Formula; System; Functional; Remark; Mean internuclear distance r of the bonds taking part in the stretch [angstrom]
hydroxylated α-cristobalite SiO₂(101) (single silanols, 4.9 OH/nm²); "band of the Si-O stretch of O bonded to Hf and Si (mixed with the rock of CH3 bonded to C; one mode per cell) at the reacting site after the step O-HfCl3* + iPrOH → O-HfCl2(OiPr)* + HCl (earlier: HfCl4 binds at O-H and loses Cl as HCl), cell covering 1.6 square nanometres"; DFT (PBEsol); "another conformer than in r2SCAN+rVV10; the product may have lower forms"; 1.619